Relaxed structures from a DFT study of C on Ga's site at the As core of the Frank partial of vacancy type in GaAs (F-43m)

They can include metastable forms and reference structures, such as a clean host or a free molecule. Learned potentials proposed many of the starting structures, and made any amorphous part.

The defect in the dipole's cell (As308CGa307, charge -2, net moment 1 μB), relaxed in r2SCAN:
616
Lattice="21.3215 -21.2769 -1.8854 20.0624 21.2769 1.9412 0 0 16.0337" pbc="T T T"
Ga 26.302 -11.069 0.037
As 26.296 -8.605 0.039
Ga 28.549 -7.647 0.016
As 33.08 -7.504 0.048
Ga 7.867 -6.618 0.04
As 28.518 -5.233 0.028
Ga 24.014 -4.551 0.047
As 7.901 -4.155 0.026
Ga 30.558 -3.902 0.041
Ga 10.269 -3.588 -0.045
Ga 3.326 -2.971 0.023
As 24.11 -2.115 0.045
Ga 29.552 -1.714 0.034
Ga 26.375 -1.234 0.027
As 3.442 -0.493 0.023
As 37.693 -0.359 0.05
As 19.087 -18.343 0.09
Ga 21.476 -17.586 0.092
As 21.58 -15.121 0.072
Ga 23.948 -14.356 0.058
Ga 16.943 -14.09 0.077
As 23.974 -11.888 0.053
As 16.999 -11.621 0.072
Ga 19.348 -10.943 0.067
Ga 12.435 -10.389 0.071
As 19.379 -8.492 0.066
As 12.449 -7.938 0.077
Ga 21.705 -7.756 0.058
Ga 14.809 -7.352 0.058
Ga 35.268 -6.284 0.062
As 21.711 -5.309 0.058
As 14.839 -4.912 0.058
Ga 17.192 -4.315 0.064
As 35.272 -3.75 0.056
Ga 37.626 -2.858 0.058
As 17.26 -1.897 0.078
Ga 19.574 -1.165 0.063
Ga 12.544 -0.599 0.067
Ga 15.101 2.204 0.22
As 12.77 1.814 1.012
As 11.85 4.092 1.564
Ga 7.356 3.497 1.891
As 7.367 6.081 1.928
Ga 9.595 7.271 1.941
As 14.028 7.601 1.945
As 9.626 9.82 1.894
Ga 11.7 11.263 1.938
Ga 27.488 -14.345 2.028
As 27.496 -11.83 2.036
Ga 29.734 -10.704 1.989
As 29.779 -8.222 2.021
Ga 25.16 -7.783 2.045
Ga 11.32 -6.941 2.047
Ga 31.894 -6.819 2.042
As 25.156 -5.329 2.047
As 11.322 -4.469 2.039
Ga 27.418 -4.407 2.031
As 31.89 -4.299 2.044
Ga 13.708 -4.017 2.041
As 4.477 -3.846 2.026
Ga 6.86 -3.169 2.041
As 27.736 -1.973 2.034
As 13.704 -1.588 2.048
As 7.06 -0.679 2.021
As 34.058 -0.311 2.041
Ga 4.742 0.294 2.006
Ga 31.874 0.992 2.03
As 23.005 1.177 2.046
Ga 25.312 1.949 2.034
As 4.921 2.786 1.987
As 32.154 3.478 2.02
Ga 34.537 4.036 2.023
As 25.317 4.358 2.023
As 18.577 4.539 2.042
Ga 27.657 4.933 2.019
Ga 14.053 5.19 2
Ga 20.858 5.312 2.027
As 34.649 6.526 2.013
As 27.732 7.367 2.003
As 20.862 7.75 1.995
Ga 30.109 7.877 2.005
Ga 16.28 8.547 1.978
Ga 23.173 8.487 1.997
As 30.129 10.334 1.997
As 23.195 10.928 1.982
As 16.292 10.999 1.958
Ga 25.534 11.615 1.987
Ga 18.596 11.848 1.971
As 25.563 14.059 1.975
As 18.622 14.308 1.958
Ga 20.96 15.093 1.966
As 21.019 17.552 1.954
As 22.661 -18.413 2.099
Ga 17.926 -17.486 2.092
As 25.123 -15.165 2.065
As 18.058 -15.004 2.08
Ga 20.424 -14.278 2.077
As 20.481 -11.812 2.069
As 13.546 -11.317 2.071
Ga 22.823 -11.055 2.059
Ga 15.897 -10.69 2.073
As 22.846 -8.593 2.058
As 15.916 -8.234 2.075
Ga 18.268 -7.608 2.069
As 8.966 -7.546 2.05
As 18.29 -5.17 2.075
Ga 20.608 -4.449 2.064
Ga 34.047 -2.949 2.05
As 20.688 -2.011 2.067
Ga 23 -1.252 2.053
Ga 16.104 -1.043 2.057
Ga 38.937 0.452 2.051
As 16.322 1.342 2.11
Ga 18.58 2.112 2.064
As 12.752 1.689 3.512
As 10.846 6.576 3.901
As 12.883 10.615 3.949
As 19.948 20.87 3.948
Ga 26.298 -11.066 4.042
As 26.294 -8.602 4.049
As 12.442 -7.902 4.045
Ga 28.536 -7.624 4.024
As 28.511 -5.217 4.037
Ga 30.558 -3.899 4.045
Ga 3.342 -2.959 4.029
Ga 29.551 -1.713 4.015
As 3.473 -0.48 4.01
Ga 8.297 0.156 4.036
Ga 1.144 0.391 3.999
As 30.535 0.491 4.038
Ga 35.35 0.514 4.035
As 26.411 1.139 4.048
Ga 15.091 2.133 4.041
As 8.513 2.701 3.973
As 35.607 3.049 4.031
Ga 3.741 3.632 3.981
Ga 10.882 3.687 4.014
As 28.744 4.118 4.041
As 15.175 4.525 4.046
As 21.939 4.454 4.038
Ga 31.128 4.487 4.036
Ga 24.241 5.195 4.044
Ga 17.432 5.358 4.032
As 31.215 6.947 4.015
Ga 33.577 7.498 4.019
As 24.285 7.626 4.002
As 17.442 7.786 3.988
Ga 12.792 8.131 3.957
Ga 26.622 8.287 3.987
Ga 19.736 8.587 3.997
As 26.65 10.72 3.985
As 19.749 11.033 3.978
Ga 29.022 11.274 3.997
Ga 15.1 11.728 3.963
Ga 22.073 11.796 3.983
As 15.136 14.219 3.952
As 22.111 14.248 3.972
Ga 24.462 14.967 3.98
Ga 17.449 15.113 3.96
As 17.487 17.586 3.95
Ga 19.855 18.392 3.957
As 19.091 -18.342 4.1
Ga 21.481 -17.586 4.102
As 21.58 -15.121 4.084
Ga 23.946 -14.355 4.072
Ga 16.943 -14.093 4.081
As 23.972 -11.887 4.064
As 17 -11.623 4.074
Ga 19.35 -10.943 4.073
Ga 12.439 -10.358 4.06
As 19.381 -8.491 4.071
Ga 21.708 -7.758 4.064
As 33.072 -7.485 4.052
Ga 14.798 -7.308 4.073
Ga 7.86 -6.614 4.057
Ga 35.265 -6.278 4.061
As 21.714 -5.311 4.064
As 14.809 -4.859 4.081
Ga 24.02 -4.556 4.055
Ga 17.171 -4.296 4.073
As 7.898 -4.153 4.053
As 35.271 -3.746 4.053
Ga 10.255 -3.556 4.101
Ga 37.625 -2.857 4.063
As 24.112 -2.12 4.057
As 17.227 -1.877 4.071
Ga 19.55 -1.157 4.06
Ga 26.38 -1.244 4.05
Ga 12.642 -0.665 4.081
As 37.694 -0.358 4.052
As 19.588 1.272 4.103
Ga 21.884 2.019 4.056
As 10.33 -1.176 4.594
Ga 28.621 1.826 4.799
Ga 9.568 7.406 5.801
As 7.358 6.17 5.928
As 9.573 9.918 5.892
Ga 11.681 11.29 5.931
Ga 29.701 -10.654 6.003
As 29.769 -8.184 6.034
Ga 31.891 -6.799 6.049
As 4.484 -3.832 6.034
Ga 6.858 -3.111 6.048
As 6.992 -0.586 6.047
As 34.121 -0.34 6.048
Ga 4.705 0.329 6.018
Ga 31.934 0.87 6.038
Ga 25.24 1.907 6.043
As 4.941 2.819 5.992
As 32.152 3.414 6.028
Ga 7.369 3.62 5.989
Ga 34.522 4.029 6.032
As 25.362 4.338 6.027
Ga 27.686 5.067 6.023
Ga 20.819 5.294 6.036
As 34.648 6.52 6.024
As 14.003 7.504 5.967
As 27.721 7.465 6.01
As 20.866 7.736 5.996
Ga 30.114 7.901 6.013
Ga 16.248 8.504 5.988
Ga 23.176 8.485 6.002
As 30.138 10.355 6.004
As 23.194 10.925 5.989
As 16.281 10.968 5.97
Ga 25.537 11.597 5.995
Ga 18.585 11.837 5.979
As 25.564 14.046 5.986
As 18.62 14.3 5.966
Ga 20.961 15.093 5.973
As 21.03 17.554 5.961
As 22.672 -18.408 6.109
Ga 17.923 -17.483 6.099
As 25.129 -15.156 6.083
As 18.056 -15.001 6.088
Ga 20.422 -14.274 6.085
Ga 27.49 -14.322 6.059
As 20.482 -11.809 6.078
As 27.485 -11.812 6.057
As 13.538 -11.297 6.073
Ga 22.825 -11.051 6.071
Ga 15.894 -10.696 6.073
As 22.847 -8.591 6.068
As 15.913 -8.245 6.066
Ga 25.164 -7.784 6.06
As 8.978 -7.551 6.057
Ga 18.263 -7.61 6.072
Ga 11.354 -7.009 6.069
As 25.16 -5.33 6.06
As 18.282 -5.175 6.072
As 11.363 -4.58 6.068
Ga 20.601 -4.457 6.066
Ga 27.425 -4.414 6.054
As 31.887 -4.281 6.055
Ga 13.694 -3.922 6.09
Ga 34.062 -2.96 6.058
As 20.663 -2.022 6.066
As 27.756 -1.978 6.05
As 13.771 -1.471 6.14
Ga 22.979 -1.265 6.057
Ga 16.141 -1.021 6.09
Ga 38.942 0.453 6.058
As 22.963 1.163 6.056
Ga 18.4 2.117 6.088
As 18.519 4.541 6.055
Ga 13.892 5.058 6.05
As 16.073 1.383 6.152
As 12.039 3.471 6.213
Ga 28.623 1.829 7.272
As 10.365 -1.147 7.526
As 10.689 6.872 7.864
Ga 12.816 8.185 7.949
As 12.873 10.652 7.944
As 7.911 -4.146 8.04
Ga 10.267 -3.537 8.028
Ga 3.35 -2.95 8.036
Ga 26.378 -1.242 8.043
As 3.489 -0.469 8.037
Ga 8.352 0.215 8.024
Ga 1.153 0.395 8.021
As 30.535 0.492 8.038
As 26.416 1.141 8.036
As 8.579 2.832 8.026
As 35.607 3.048 8.037
Ga 3.756 3.641 7.995
As 28.745 4.125 8.009
As 21.945 4.45 8.029
Ga 31.13 4.488 8.015
Ga 24.245 5.193 8.009
As 31.215 6.949 8.015
Ga 33.573 7.512 8.021
As 24.284 7.624 8.01
As 17.46 7.78 7.985
Ga 26.621 8.285 8.03
Ga 19.751 8.585 7.992
As 26.648 10.717 8.009
As 19.755 11.033 7.982
Ga 29.019 11.273 8.007
Ga 15.104 11.745 7.964
Ga 22.079 11.799 7.989
As 15.135 14.234 7.957
As 22.116 14.254 7.978
Ga 24.467 14.977 7.983
Ga 17.453 15.121 7.966
As 17.491 17.594 7.956
Ga 19.864 18.399 7.963
As 19.968 20.876 7.954
As 19.086 -18.341 8.103
Ga 21.475 -17.582 8.104
As 21.577 -15.118 8.091
Ga 23.943 -14.349 8.086
Ga 16.943 -14.085 8.09
As 23.973 -11.883 8.079
As 16.998 -11.616 8.081
Ga 26.3 -11.062 8.072
Ga 19.349 -10.94 8.081
Ga 12.431 -10.372 8.085
As 26.298 -8.6 8.068
As 19.378 -8.489 8.077
As 12.439 -7.917 8.091
Ga 21.706 -7.756 8.072
Ga 28.549 -7.64 8.065
As 33.067 -7.468 8.061
Ga 14.802 -7.344 8.067
Ga 7.867 -6.609 8.052
Ga 35.266 -6.272 8.074
As 21.711 -5.309 8.07
As 28.518 -5.228 8.064
As 14.822 -4.908 8.059
Ga 24.017 -4.555 8.063
Ga 17.176 -4.31 8.08
Ga 30.559 -3.9 8.066
As 35.271 -3.742 8.07
Ga 37.626 -2.855 8.071
As 24.11 -2.119 8.059
As 17.235 -1.894 8.094
Ga 29.552 -1.713 8.055
Ga 19.553 -1.169 8.079
As 37.692 -0.357 8.062
Ga 35.349 0.514 8.06
As 19.584 1.262 8.055
Ga 21.88 2.016 8.057
Ga 10.752 4.345 8.113
As 15.118 4.521 8.092
Ga 17.393 5.35 8.062
Ga 12.627 -0.56 8.202
Ga 14.952 2.129 8.25
As 12.597 1.797 8.941
Ga 9.478 7.55 9.831
As 14.098 7.657 9.946
As 9.533 10.011 9.924
Ga 11.683 11.316 9.938
As 4.491 -3.835 10.043
Ga 6.877 -3.153 10.038
As 7.102 -0.644 10.041
Ga 4.769 0.312 10.04
Ga 31.874 0.992 10.046
Ga 25.313 1.948 10.048
As 4.946 2.812 10.015
As 32.154 3.479 10.036
Ga 7.367 3.598 10.02
Ga 34.536 4.038 10.038
As 25.322 4.357 10.031
As 18.567 4.528 10.035
Ga 27.662 4.933 10.032
Ga 20.85 5.305 10.028
As 7.356 6.174 9.969
As 34.65 6.528 10.026
As 27.733 7.367 10.019
As 20.865 7.745 10.005
Ga 30.109 7.878 10.021
Ga 23.175 8.485 10.01
Ga 16.342 8.581 9.98
As 30.129 10.334 10.011
As 23.197 10.928 9.996
As 16.31 11.024 9.971
Ga 25.534 11.617 10.001
Ga 18.614 11.865 9.982
As 25.566 14.062 9.99
As 18.634 14.321 9.972
Ga 20.974 15.107 9.98
As 21.038 17.565 9.97
As 22.651 -18.412 10.11
Ga 17.923 -17.485 10.107
As 25.118 -15.164 10.093
As 18.055 -15.003 10.095
Ga 20.421 -14.276 10.095
Ga 27.479 -14.336 10.089
As 20.478 -11.811 10.086
As 27.488 -11.825 10.085
As 13.546 -11.318 10.08
Ga 22.82 -11.052 10.083
Ga 15.897 -10.692 10.086
Ga 29.723 -10.7 10.101
As 22.844 -8.592 10.077
As 15.915 -8.238 10.083
As 29.778 -8.22 10.084
Ga 25.158 -7.781 10.072
As 8.963 -7.556 10.06
Ga 18.266 -7.61 10.082
Ga 11.315 -6.949 10.082
Ga 31.892 -6.815 10.077
As 25.156 -5.328 10.068
As 18.289 -5.174 10.083
As 11.322 -4.481 10.089
Ga 20.607 -4.452 10.076
Ga 27.419 -4.408 10.066
As 31.89 -4.296 10.07
Ga 13.72 -4.078 10.083
Ga 34.046 -2.946 10.069
As 20.687 -2.015 10.076
As 27.737 -1.974 10.059
As 13.727 -1.681 10.117
Ga 22.998 -1.255 10.065
Ga 16.099 -1.071 10.106
As 34.057 -0.31 10.056
Ga 38.935 0.454 10.06
As 23.006 1.174 10.06
As 16.269 1.319 10.112
Ga 18.534 2.1 10.077
Ga 13.992 5.262 10.114
As 11.571 4.747 10.538
As 12.724 1.579 11.477
As 10.873 6.864 11.698
Ga 12.917 8.274 11.938
As 19.947 20.874 11.95
Ga 3.331 -2.966 12.035
Ga 29.552 -1.714 12.041
As 3.438 -0.487 12.001
Ga 1.12 0.393 12.005
Ga 15.055 2.129 12.039
As 35.605 3.049 12.046
Ga 3.728 3.633 12.005
As 15.218 4.516 12.045
As 21.949 4.452 12.035
Ga 24.249 5.194 12.05
Ga 17.472 5.357 12.035
As 31.214 6.946 12.031
Ga 33.576 7.497 12.032
As 24.283 7.625 12.017
As 17.463 7.789 11.999
Ga 26.62 8.285 12.003
Ga 19.754 8.591 12.01
As 12.892 10.707 11.951
As 26.648 10.717 12
As 19.758 11.038 11.992
Ga 29.02 11.266 12.01
Ga 15.13 11.766 11.975
Ga 22.081 11.801 11.998
As 15.144 14.245 11.965
As 22.119 14.256 11.987
Ga 24.471 14.975 11.994
Ga 17.46 15.126 11.974
As 17.491 17.596 11.963
Ga 19.859 18.398 11.967
As 19.084 -18.343 12.114
Ga 21.472 -17.587 12.117
As 21.575 -15.122 12.102
Ga 23.942 -14.357 12.101
Ga 16.941 -14.094 12.098
As 23.967 -11.888 12.089
As 16.997 -11.625 12.089
Ga 26.291 -11.064 12.083
Ga 19.347 -10.945 12.09
Ga 12.441 -10.379 12.075
As 26.291 -8.601 12.078
As 19.378 -8.494 12.085
As 12.451 -7.929 12.061
Ga 21.704 -7.758 12.081
Ga 28.538 -7.631 12.08
As 33.077 -7.494 12.075
Ga 14.81 -7.344 12.101
Ga 7.861 -6.63 12.063
Ga 35.269 -6.276 12.082
As 21.712 -5.311 12.079
As 28.512 -5.222 12.074
As 14.832 -4.904 12.11
Ga 24.016 -4.553 12.072
Ga 17.187 -4.316 12.095
As 7.893 -4.167 12.06
Ga 30.558 -3.902 12.075
As 35.272 -3.745 12.07
Ga 37.626 -2.854 12.079
As 24.111 -2.118 12.071
As 17.252 -1.898 12.095
Ga 19.567 -1.165 12.079
Ga 26.377 -1.239 12.065
Ga 12.678 -0.739 12.14
As 37.692 -0.356 12.063
Ga 8.208 0.109 12.143
As 30.537 0.49 12.056
Ga 35.348 0.513 12.051
As 26.412 1.143 12.063
As 19.581 1.265 12.102
Ga 21.88 2.018 12.063
As 8.508 2.609 12.057
As 28.743 4.118 12.058
Ga 31.128 4.486 12.053
Ga 10.26 -3.623 12.178
Ga 10.962 3.204 12.357
As 10.322 -1.207 12.814
Ga 28.623 1.826 12.816
As 7.351 6.044 13.945
Ga 9.597 7.157 13.85
As 9.651 9.76 13.918
Ga 29.765 -10.774 14.038
As 4.44 -3.867 14.049
As 6.849 -0.699 14.037
Ga 4.608 0.308 14.023
As 4.899 2.784 14.003
As 32.151 3.414 14.045
Ga 34.522 4.027 14.049
As 25.358 4.342 14.042
As 18.573 4.541 14.046
Ga 13.989 5.136 14.026
Ga 27.683 5.066 14.04
Ga 20.859 5.298 14.039
As 34.646 6.517 14.039
As 27.718 7.463 14.027
As 14.038 7.567 13.968
As 20.868 7.741 14.018
Ga 30.112 7.896 14.029
Ga 16.283 8.533 13.996
Ga 23.178 8.486 14.02
As 30.136 10.348 14.02
As 23.194 10.926 14.006
As 16.297 10.992 13.983
Ga 11.693 11.276 13.967
Ga 25.537 11.593 14.01
Ga 18.599 11.849 13.991
As 25.562 14.042 14.002
As 18.624 14.309 13.981
Ga 20.963 15.095 13.986
As 21.023 17.554 13.975
As 22.653 -18.416 14.124
Ga 17.923 -17.485 14.117
As 25.142 -15.173 14.094
As 18.053 -15.003 14.106
Ga 27.522 -14.354 14.079
Ga 20.418 -14.277 14.104
As 20.476 -11.811 14.096
As 27.503 -11.843 14.068
As 13.54 -11.309 14.091
Ga 22.817 -11.051 14.09
Ga 15.897 -10.71 14.096
As 22.84 -8.59 14.086
As 15.922 -8.262 14.095
As 29.798 -8.27 14.054
Ga 25.154 -7.778 14.078
As 8.973 -7.56 14.073
Ga 18.27 -7.62 14.093
Ga 11.358 -7.071 14.086
Ga 31.895 -6.829 14.078
As 25.154 -5.324 14.077
As 18.294 -5.186 14.094
As 11.398 -4.644 14.09
Ga 20.608 -4.459 14.085
Ga 27.415 -4.399 14.071
As 31.894 -4.303 14.075
Ga 13.726 -3.971 14.112
Ga 6.806 -3.196 14.055
Ga 34.063 -2.967 14.078
As 20.677 -2.025 14.085
As 27.75 -1.967 14.067
Ga 22.987 -1.262 14.075
Ga 16.188 -1.024 14.109
As 34.121 -0.343 14.066
Ga 38.933 0.451 14.073
Ga 31.936 0.87 14.056
As 22.963 1.166 14.065
As 16.082 1.378 14.139
Ga 25.239 1.911 14.055
Ga 18.418 2.119 14.089
Ga 7.347 3.465 14.1
As 13.819 -1.508 14.159
As 12.046 3.749 14.51
Ga 28.622 1.828 15.289
As 10.25 -1.153 15.362
C 11.322 4.837 15.923
As 10.834 6.674 15.907
Ga 8.07 0.232 15.966
Ga 1.125 0.388 16.04
As 8.626 2.625 16.011
Ga 3.735 3.62 16.013
As 28.741 4.125 16.028
Ga 31.127 4.487 16.034
As 15.255 4.576 16.036
Ga 24.246 5.194 16.031
As 31.213 6.946 16.033
Ga 33.574 7.503 16.039
As 24.282 7.625 16.03
As 17.458 7.799 16.013
Ga 12.828 8.218 15.958
Ga 26.619 8.282 16.048
Ga 19.749 8.595 16.017
As 12.911 10.671 15.966
As 26.645 10.714 16.027
As 19.752 11.037 16.001
Ga 29.016 11.263 16.024
Ga 15.124 11.768 15.981
Ga 22.074 11.793 16.008
As 15.147 14.25 15.975
As 22.102 14.242 15.996
Ga 24.449 14.951 16
Ga 17.46 15.13 15.983
As 17.491 17.599 15.973
Ga 19.859 18.4 15.978
As 19.955 20.876 15.965
As 30.535 0.492 16.055
Ga 35.349 0.512 16.079
As 26.411 1.148 16.052
As 19.596 1.266 16.064
Ga 21.89 2.02 16.069
As 35.606 3.047 16.054
As 21.947 4.454 16.053
Ga 17.506 5.375 16.059
